DFT results

MACE-MPA-0 (machine-learned potential) gives Ba2MnTeO6 (Fm-3m) (-1.5% (001) biaxial strain) (remark: not the ground state) a ΔE vs. the undeformed cell of 3.852 meV per atom and a mean biaxial stress (tension positive) of -2.940 GPa. SevenNet-l3i5 (machine-learned potential) gives W2VC2Si (Cm) a bulk modulus B0 of 192 GPa.